We ran PBEsol on rescaled r²SCAN geometries on Br at a vacancy trap on the Ti sublattice of TiSi (Pnma) (Br surrounded by 4 Si and 4 Ti, Si shifted off lattice sites, counting vacancy formation, Br<sub>2</sub> gas as Br source, removed Ti relative to pure Ti) (remark: not checked against measurements) and found that its heat of solution without zero-point correction is 4.67 eV and its dissolution energy with r2SCAN zero-point correction is 4.69 eV. We ran transition-state theory on HSE06-D3(BJ)//r²SCAN+rVV10 on the ligand transfer F* + BCl3 → Cl* + BFCl2, which hands Cl to the added Al atom (originally bonded to 5 F; already with 1 Cl in place of as many F) on (01-12) face of α-AlF<sub>3</sub> after addition of one AlF<sub>3</sub> formula unit (surface unit cell of 1.92 nm²) (remark: r2SCAN+rVV10 missed its lab check on barriers; a higher saddle may lie on the way; the barrier may be largely the molecule's release from another site; the saddle may be that of another motion) and found that its log10 of the rate per empty site in s⁻¹ for gas-phase reactant at 1 Torr crossing the barrier at 150 °C is -4.4, its log10 of the rate per empty site in s⁻¹ for gas-phase reactant at 1 Torr crossing the barrier at 250 °C is -3.3, its log10 of the rate per empty site in s⁻¹ for gas-phase reactant at 1 Torr crossing the barrier at 350 °C is -2.5, its log10 of the rate coefficient in s⁻¹ for crossing the activation barrier from the adsorbed state, 150 °C is -3.6, its log10 of the rate coefficient in s⁻¹ for crossing the activation barrier from the adsorbed state, 250 °C is -0.2 and its log10 of the rate coefficient in s⁻¹ for crossing the activation barrier from the adsorbed state, 350 °C is 2.0. When the reaction CH3C(C)NCCH2* → CH3CC* + CH2CN* on Al/Cu-terminated η2-CuAl(001) (axes b < c < a) is calculated with RPBE//rev-vdW-DF2 (remark: not checked against measurements), the reaction energy for separately adsorbed reactants and products is -0.38 eV. We ran r²SCAN+rVV10//rev-vdW-DF2 on c-CCCH<sub>2</sub>CHCCHCHCH/Rh(100) (remark: the same calculation in rev-vdW-DF2 missed its lab check) and found that its E<sub>f</sub> (vs. CH<sub>4</sub>(g), H<sub>2</sub>(g)) is 8.24 eV. When Bi-for-Ru substitution in amorphous Ru<sub>37</sub>Ta<sub>37</sub>N<sub>26</sub> (site-averaged) is calculated with r²SCAN (remark: not checked against measurements; a learned potential made the glass; only 1 site gave a value; sites were chosen for an easy hop of the host's atom), the solute–vacancy binding energy for an adjacent Ru vacancy (positive = attraction) is 0.05 eV. We ran r²SCAN+rVV10//rev-vdW-DF2 on Ir(CH2CHCH2)(CO)3 adsorbed on Ir(111) precovered with 5.6 CO per nm² (1.61 nm² cell) (remark: the same calculation in rev-vdW-DF2 missed its lab check on clean surfaces; a bond is so stretched that an adsorbate may be little more than its pieces; a ligand is bound by another atom than usual; an adsorbed state may be short-lived) and found that its adsorption energy E<sub>ads</sub> (negative = bound) is -3.93 eV. When the 10 O atoms (those within 4 Å of the defect) at an O vacancy holding one H (charge +1; as H on metal; the missing O was bonded to 1 In and 2 Zn; nearest metals Zn at 1.8 Å, Zn at 1.9 Å, In at 2.4 Å, In at 3.4 Å and Zn at 3.5 Å) in amorphous In-Zn oxide (In:Zn = 1:1) is calculated with r²SCAN (remark: not checked against measurements; a learned potential made the glass; without the cell's charged background, about 0.2 eV higher per unit of positive charge), the mean initial-state chemical shift in O 1s binding energy with respect to the same sites in the defect-free host is 0.06 eV. We ran transition-state theory on HSE06-D3(BJ)//r²SCAN+rVV10 on the etch step (*Ge)(*GeH)2Ge(OCH3) + H2O(g) → (*Ge)(*GeH)Ge(OCH3)(OH) + *GeH2 (H2O breaking the Ge-Ge chain bond) on (110) surface of germanium with every outermost atom terminated by a single hydrogen atom (1.36 nm² supercell) (remark: r2SCAN+rVV10 missed its lab check on barriers) and found that its log10 reaction rate (s⁻¹ per free site, from gas, 1 Torr, 25 °C) is -29.1, its log10 reaction rate (s⁻¹ per free site, from gas, 1 Torr, 250 °C) is -15.6, its log10 reaction rate (s⁻¹ per free site, from gas, 1 Torr, 600 °C) is -8.2, its log₁₀[k(25 °C)/s⁻¹] for reaction from the adsorbed complex is -23.2 and its log₁₀[k(250 °C)/s⁻¹] for reaction from the adsorbed complex is -8.4. We ran LAK on r²SCAN geometries on an O atom (bonded to 2 In and 2 Zn; 3.60 Å from the defect) at interstitial H (charge -1; as H on metal; nearest metals Zn at 1.9 Å, In at 1.9 Å, Zn at 2.2 Å, Zn at 2.5 Å and Zn at 3.2 Å) in amorphous In-Ga-Zn oxide (In:Ga:Zn = 1:1:4) (remark: such values missed their lab check; a learned potential made the glass; usually not the lowest form at this charge; includes a lasting rearrangement of the glass) and found that its C_Q(¹⁷O) is -3.15 MHz. When SiHI2 adsorbed on Si-terminated MnP-type RhSi(011) (axes b < a < c) precovered with 4.4 CH2CHCH2 per nm² (1.58 nm² surface supercell) is calculated with rev-vdW-DF2 (remark: this method missed its lab check on clean surfaces; the layer rearranges into a higher form than its reference, and a lower one may exist; an adsorbed state may be short-lived), the change in E<sub>ads</sub> with respect to the pristine surface (positive = less strongly bound) is 1.11 eV. When lithium diffusion by exchange with a vacancy in MoC (P-6m2) (substituting for Mo, as a complex with a vacant Mo site) is calculated with PBEsol on r²SCAN geometries (remark: not checked against measurements), the impurity–vacancy binding energy (positive if attractive) is 0.46 eV. When the reaction SiH3N(CH3)2* → N(CH3)2* + SiH3* on Si-terminated TaSi2(10-12) precovered with 3.9 N(CH3)2 per nm² (1.53 nm² surface supercell) is calculated with RPBE//rev-vdW-DF2 (remark: an adsorbed state may be short-lived; it may split as it lands; the barrier may be far too high, as the path may not begin at the reactant's lowest pose; the layer rearranges into a higher form than its reference, and a lower one may exist; a lower path, on which other bonds change too, may exist; the reactant is unbound in this method, so this means little), the forward activation barrier from the adsorbed reactant is 2.00 eV. We ran r²SCAN on an O atom (bonded to 4 In; 3.61 Å from the defect) at an O vacancy holding one H (charge -1; as H on metal; the missing O was bonded to 4 In; nearest metals In at 1.6 Å, In at 2.0 Å, In at 2.3 Å, In at 2.7 Å and In at 3.8 Å) in In-Ga-Zn oxide (amorphous, 4:1:1 metal atomic ratio) (remark: such values missed their lab check; a learned potential made the glass; it may ionize in a larger cell; metals trap two of the electrons, and in HSE06 such forms are almost never as stable as charge +1) and found that its C_Q(¹⁷O) is -2.81 MHz and its electric field gradient asymmetry parameter is 0.32. We ran HSE06-D3(BJ)//r²SCAN+rVV10 on the reaction Ti(Me2amd)2* + H(Me2amd)(g) → Ti(Me2amd)3* + H* (on O) (Me2amd = N,N'-dimethylacetamidinate) at a top Ti atom (originally bonded to 5 O) on (110) face of rutile TiO<sub>2</sub> without adsorbates (surface unit cell of 1.15 nm²) (remark: not checked against measurements; a state may be metastable; crowded by its periodic images; sensitive to the slab's thickness) and found that its reaction energy of the ligand uptake step is 0.61 eV. When a Cl atom (in ClH2Si; bonded to Si) of reacted SiH2Cl2 (split into ClH2Si (on O) and Cl (on In)) on clean bixbyite In<sub>2</sub>O<sub>3</sub>(111) surface (coverage 0.56 × 10¹⁴ cm⁻²) is calculated with HSE06 ΔSCF on r²SCAN+rVV10 geometries (remark: not checked against measurements; other products may be lower), the Cl 2p3/2 XPS chemical shift referenced to the Cl atom bonded to Si in the free SiH<sub>2</sub>Cl<sub>2</sub> molecule is -0.70 eV. We ran DD-r²SCAN on Al on Sc's site next to a vacancy of Sc in cubic Sc2O3 (Ia-3) (in its lowest form at each charge) (remark: the supercell may bias an open shell's anisotropy; not checked against measurements) and found that its lowest principal elastic dipole moment at charge 0 (positive sign: defect expands the lattice) is -11.2 eV, its median of the three elastic dipole tensor eigenvalues for the defect with charge 0 (positive when the crystal tends to expand) is -4.7 eV and its largest principal value of the elastic dipole tensor in charge state 0 (positive for lattice expansion) is -1.8 eV. When the gas-phase ligand-exchange reaction IrCl(CO)<sub>3</sub> + Si<sub>2</sub>H<sub>6</sub> → IrH(CO)<sub>3</sub> + SiH<sub>3</sub>SiH<sub>2</sub>Cl is calculated with r²SCAN-D4//ωB97X-D3(BJ) (remark: not checked against measurements), the singlet TS enthalpy at 298 K with respect to the isolated reactants (step 1 of 2) is 23.4 kJ mol⁻¹. When the reaction Al(CH3)2Cl* → Al(CH3)2* + Cl* on Al-terminated γ-TiAl(110) precovered with 8.8 CH3 per nm² (1.37 nm² surface supercell) is calculated with rev-vdW-DF2 (remark: this method missed its lab check on clean surfaces' barriers; the layer has a lower arrangement that the search missed; the barrier may be too high, as the path starts above the reactants' lowest state; the saddle has no imaginary mode on a rigid slab; the surface itself rearranges; counts from the reactant's rearranged layer; the top may be too high, as its layer is in a higher form than the reactant's; the search may have missed a lower arrangement of the layer; may include a further rebuilding of the surface; the layer is metastable; it binds differently on the clean surface), the transition-state destabilisation relative to the clean surface, both energies referenced to the gas (positive = less stable) is 2.03 eV. We ran HSE06 on r²SCAN geometries on an O atom (bonded to 3 In at 2.01 to 2.17 Å) in amorphous ternary oxide containing indium and zinc in a mole ratio of 5 to 1 (melt-quench model no. 3, without defects) (remark: such values missed their lab check; a learned potential made the glass) and found that its C_Q(¹⁷O) is -3.85 MHz. When the gas-phase reaction ZrCl<sub>4</sub> + HBr → ZrBrCl<sub>3</sub> + HCl is calculated with PW6B95-D3(BJ)//ωB97X-D3(BJ) (remark: the same calculation in ωB97M-V missed its lab check on transition metals' reaction enthalpies), the enthalpy change from reactants to products at 298 K is -0.2 kJ mol⁻¹. When a C atom (bonded to 3 H and Al; one of 3 alike) of gaseous trimethylaluminium (AlMe3) (isolated molecule) is calculated with CCSD(T) with a fixed core hole on r²SCAN+rVV10 geometries (remark: its lab check passed, but lacked some of these elements), the C 1s core-level shift with respect to C bound to 4 H atoms in gaseous CH<sub>4</sub> is -1.41 eV. We ran r²SCAN+rVV10 on the band of the symmetric Mo-Cl stretch of Cl bonded to Cu and Mo (one mode per cell) at the reacting site after the step MoOCl4 → MoOCl3* + Cl* on adsorbate-free Cu(111) (0.9 nm² supercell) (remark: the product may have lower forms) and found that its mean bond distance of the stretching bonds is 2.424 angstrom, its Cartesian force constant of the bonded pair projected onto the bond axis is 5.9 eV/Å² and its weight of the assigned motion in the band is 79 %. We ran r²SCAN + Kubo-Greenwood on PBEsol geometries on anti-site disordering in Ru<sub>2</sub>Al<sub>3</sub> (I4/mmm) (S = 0.90 on a scale from 0 (random) to 1 (ordered), ferromagnetic start, no lattice vibrations, directional average) (remark: not checked against measurements; some moments ended antiparallel, which may not be the lowest order; this functional tends to overestimate metals' moments; relaxed without spin) and found that its residual electrical resistivity of the up-spin subband alone (initial moments taken as spin up) is 430 μΩ·cm and its spin-resolved residual resistivity for spin opposite to the starting magnetization is 430 μΩ·cm. When an O atom (of a hydroxyl; neighbours Ga at 1.94 Å (which has 4 O), In at 2.29 Å (5 O), In at 2.35 Å (6 O); H at 0.978 Å; 0.98 Å from the defect) at interstitial H (charge +1; as a hydroxyl; nearest metals Ga at 2.4 Å, In at 2.6 Å, In at 2.7 Å, In at 3.4 Å and In at 3.6 Å) in amorphous ternary oxide containing indium and gallium in a mole ratio of 3 to 1 is calculated with r²SCAN (remark: not checked against measurements; a learned potential made the glass; without the cell's charged background, about 0.2 eV higher per unit of positive charge; with the core hole its sign may differ), the O 1s BE shift (initial state only) vs. mean O BE of the defect-free film is 1.95 eV and the initial-state O 1s core-level binding energy shift relative to the same atom in the defect-free structure is 2.19 eV. When the vanadium interstitial in MoP (P-6m2) is calculated with r²SCAN (remark: not checked against measurements), the dissolution energy of V, referenced to bulk V is 5.03 eV. We ran GGA-PBEsol on interfacial Hf in the Ru(0001)/Ti-TiN(111) coincidence interface (Ti-terminated TiN) (solute coverage 1 atom per 1.01 nm², 16:13 coincidence cell, 13.9° rotation, TiN strained 0.3% and 0.3%) (remark: not checked against measurements; an idealized interface, with no sites tried inside the TiN) and found that its solute segregation energy to the lowest-energy site from a substitutional site in bulk Ru (negative if bound) is -0.29 eV. When a Cl atom (in C10H10ClHf; bonded to Hf; accepting an H bond from O) of reacted HfCp2Cl2 (split into C10H10ClHf (on O) and Cl (on Zr)) on hydroxylated monoclinic ZrO2(-111), with 4.5 bridging OH per nm² (coverage 0.75 per nm²) is calculated with PBEsol ΔSCF on r²SCAN+rVV10 geometries (remark: its lab check passed, but had no case like this; other products may be lower), the Cl 2p3/2 BE (vs. E<sub>vac</sub> of the adsorbate-free surface, one-point calibration to experiment) is 203.77 eV. We ran LDA on r²SCAN+rVV10 geometries on a zero-bias junction of FE Hf<sub>0.5</sub>Zr<sub>0.5</sub>O<sub>2</sub>(001) (Pca2_1) with O-terminated RuO<sub>2</sub>(100) on both sides (8 cation planes thick, ordered alloy, rutile RuO2 strained to fit the film, abrupt single-domain model, polarization counted from cubic fluorite, with 1/2 O removed for each outermost cation at its top interface, polarized away from the top interface) (remark: the same calculation in HSE06 missed its lab check; sensitive to spin) and found that its n-type SBH (polarization away from the interface) is 1.79 eV, its conduction-band offset from the electrode Fermi level (P toward the interface) is 1.42 eV, its Φ<sub>p</sub> (P pointing away from the interface) is 2.19 eV and its φ<sub>Bp</sub> at the interface where P points from the film into the electrode is 2.55 eV. We ran rev-vdW-DF2 on an ordered monolayer of the amine C4H11N (R-NH2 → RNH2*, R = butyl) on pristine (0001) surface of hexagonal La<sub>2</sub>O<sub>3</sub> (molecules packed at 4.99 per nm², 2 to a cell) (remark: this kind of calculation missed its lab check) and found that its monolayer height, measured from the uncoated surface's highest atom to the molecules' highest atom with H omitted is 5.7 angstrom. When a surface N atom (bonded to 2 Si, and to Si of the adsorbate; 0.1 Å below the adsorbate-free surface's top heavy atom; one of 2 alike) beside intact adsorbed Si2Cl6 on bare β-Si3N4(0001) (coverage 0.67 per nm²) is calculated with HSE06 ΔSCF on r²SCAN+rVV10 geometries (remark: its lab check passed, but had no case like this; the surface is metastable, as it has a lower form; partly dissociated, with a bond stretched by over 18%; at best metastable, as a reacted form is lower), the N 1s BE (vs. E<sub>vac</sub> of the adsorbate-free surface, one-point calibration to experiment) is 402.87 eV and the N 1s relative binding energy (substrate line set to zero) is 0.21 eV. We ran r²SCAN-D4//ωB97X-D3(BJ) on the gas-phase reaction TaI<sub>5</sub> + HBr → TaBrI<sub>4</sub> + HI (remark: the same calculation in ωB97M-V missed its lab check on activation energies) and found that its enthalpic barrier at 298 K from infinitely separated reactants along the singlet reaction path is 2.5 kJ mol⁻¹. When Co on Sb's site in rhombohedral Sb2Te3 (R-3m) is calculated with HSE (remark: a further charge may be stable; this method missed its lab check), the upper limit of the stable charge-state range is 0.00 e.